Computed values

- Ho₃Cu₄Si₄ (space group Immm): r2SCAN Im ε_inter at ħω = 0.5 eV 37, Im ε_inter at ħω = 0.75 eV 19, Im ε_inter at ħω = 1 eV 16, Im ε_inter at ħω = 1.25 eV 15, Im ε_inter at ħω = 1.5 eV 17, Im ε_inter at ħω = 2 eV 19
- ErV₆Sn₆ (space group P6/mmm): r2SCAN Im ε_inter at ħω = 3 eV 14, Im ε_inter at ħω = 5 eV 14
- La₃YAg₂ (space group Pmc2₁): r2SCAN Im ε_inter at ħω = 0.5 eV 60, Im ε_inter at ħω = 0.75 eV 46, Im ε_inter at ħω = 1 eV 39, Im ε_inter at ħω = 1.25 eV 37, Im ε_inter at ħω = 1.5 eV 29, Im ε_inter at ħω = 2 eV 19
- LaMgRu (space group Cmce): r2SCAN Im ε_inter at ħω = 0.5 eV 41, Im ε_inter at ħω = 0.75 eV 27, Im ε_inter at ħω = 1 eV 24, Im ε_inter at ħω = 1.25 eV 18, Im ε_inter at ħω = 1.5 eV 18, Im ε_inter at ħω = 2 eV 19
- HfRhSn (space group P6̄2c): r2SCAN Im ε_inter at ħω = 0.5 eV 26, Im ε_inter at ħω = 0.75 eV 14, Im ε_inter at ħω = 1 eV 20, Im ε_inter at ħω = 1.25 eV 26, Im ε_inter at ħω = 1.5 eV 21, Im ε_inter at ħω = 2 eV 22
- YbNiIn4 (space group Cmcm): r2SCAN Im ε_inter at ħω = 0.5 eV 105, Im ε_inter at ħω = 0.75 eV 54, Im ε_inter at ħω = 1 eV 40, Im ε_inter at ħω = 1.25 eV 38, Im ε_inter at ħω = 1.5 eV 32, Im ε_inter at ħω = 2 eV 26
- La₂IrAgZn₄ (space group Amm2): r2SCAN Im ε_inter at ħω = 3 eV 12, Im ε_inter at ħω = 5 eV 6.4
- HfTa₃N₆ (space group P2₁/m): r2SCAN Im ε_inter at ħω = 3 eV 9.0, Im ε_inter at ħω = 5 eV 9.2